Simulation summary

Nb2CuC (space group P63/mmc), neutral vacancy on the Cu sublattice, 32-atom cell by r2SCAN -> mean outward relaxation of the nearest neighbours around the defect -0.025 angstrom, max. displacement of host atoms 0.172 angstrom
Ag3AsSe4 (space group P-43m), neutral Ag-on-Se antisite, 32-atom cell by HSE06 -> density of states N(E) averaged over approximately E_F ± 0.4 eV 0.127 states/eV per atom
Y2PtTe (space group R3m) by PET-OMAD-S (machine-learned potential) -> bulk modulus K 70 GPa
SrMg3Cu8 (space group P3m1), Mn-for-Mg substitution (next to 12 Cu and 4 Mg), 1 in 9 by r2SCAN -> density of states N(E) averaged over approximately E_F ± 0.4 eV 0.353 states/eV per atom, spin polarisation of the electronic states near the Fermi level -9.63 %, cell spin magnetic moment 4.45 μ_B, maximum atom-resolved spin moment 4.320 μ_B
NaSeAsS (space group Cc), Rb-for-Na substitution, 1 in 8 by HSE06 (remark: doubtful: it includes the strain energy of another functional's geometry) -> substitution energy 0.14 eV
KIBr2 (space group R-3m) by PBEsol -> calculated E_g 1.81 eV
PdAu4SnAs2 (space group Immm) by PBEsol -> average nearest-neighbor distance around Pd (CN = 9) 2.851 angstrom
RuRhPt6 (space group P4/mmm) by PBEsol -> density of states N(E) averaged over approximately E_F ± 0.4 eV 1.464 states/eV per atom
InGa3Se4 (space group Cm) by rVV10 -> calculated minimum vertical band gap 0.173 eV
Hg2SeTe (space group Pmn21), (100) surface, 4.5 Å film by LAK -> EA 3.88 eV
YLuHf4C3N3 (space group P2/m) by r2SCAN -> average nearest-neighbor distance around Y (CN = 6) 2.431 angstrom, average nearest-neighbor distance around Lu (CN = 6) 2.422 angstrom
MgSnZn2O4 (space group Cm), neutral vacancy on the Zn sublattice (site 2 of 2), 32-atom cell by HISS -> calculated widest band gap in the vicinity of the Fermi level 3.152 eV, calculated HOMO-LUMO gap 3.152 eV
ordered Ga0.5Al0.5Bi (space group R3m), Te-for-Bi substitution (next to 3 Al and 1 Ga), 1 in 14 by MS-PBEl -> density of states N(E) averaged over approximately E_F ± 0.4 eV 0.131 states/eV per atom
Ca3Bi3As2PSe3 (space group Cm) by r2SCAN -> hole conductivity effective mass (directional harmonic mean) 0.468 m_0, Hill-averaged shear modulus G_H 34.18 GPa, isotropic Young's modulus in the Voigt–Reuss–Hill (VRH) scheme 84.65 GPa, Poisson's ratio (Hill) 0.238, longitudinal sound speed in the polycrystalline material 4.069 km s⁻¹, polycrystalline transverse sound velocity 2.385 km s⁻¹
rock-salt InP (space group Fm-3m) by WC -> density of states N(E) averaged over approximately E_F ± 0.4 eV 0.497 states/eV per atom
CsRbMgFeH6 (space group P3m1) by LDA -> volume per atom 14.5 Å^3/atom